Calculated properties

one Cl atom replacing one O atom in amorphous In-Ga-Zn oxide (In:Ga:Zn atomic ratio 1:4:1), E_F at the CB minimum, chemical potentials set to half the Cl2 and O2 energies, oxygen site previously 1.91 Å from Ga, 1.92 Å from Zn and 2.44 Å from In; HSE06 (remark: a learned potential made the glass; not checked against measurements; one site in one model); charged-state formation energy (q = +1) 1.37 eV
β-Ga2O3(010) slab with a fluorinated surface holding 11.6 F per nm², reaction Ga* + 3 F* + 2 HI(g) → Ga vacancy + GaFI2(g) + 2 HF(g) at a top Ga atom (originally bonded to 3 F and 2 O), 1.37 nm² slab cell; ωB97M-V//r2SCAN+rVV10 (remark: r2SCAN+rVV10 missed its lab check on which materials etch; the surface is metastable, as it has a lower form); overall energy of reaction per atom etched 3.71 eV
O vacancy in low-density a-InGaZnO4 (density 5.53 g/cm³), n = 32 electron-trap sites, E_F = E_CBM; DD-PBE0 (remark: a learned potential made the glass; not checked against measurements); percentage of sites whose stable charge state is 0 97 %; percentage of sites whose stable charge state is +2 3 %
substitutional W at a lattice site 3.9 Å below the stepped Ru(10-15) surface; r2SCAN+rVV10 on rescaled rev-vdW-DF2 geometries (remark: the same calculation in rev-vdW-DF2 missed its lab check on pure metals); ΔE_sub (W from W(s), Ru to Ru(s)) -0.31 eV